## TiNiSi-type AlPdY, (001)-oriented surface, slab thickness = 15.3 Å
hybrid DFT (HSE06) results
remark: doubtful: it includes the strain energy of another functional's geometry
surface energy σ: 1.53 J m-2